DFT results

[r2SCAN meta-GGA] In2S (space group P-3m1), (0001) surface: surface energy per unit area = 0.2 J m⁻²
[r2SCAN+rVV10] nitrogen oxide trifluoride (01-11) (space group R3m, rhombohedral): surface energy per unit area = 0.1 J m⁻²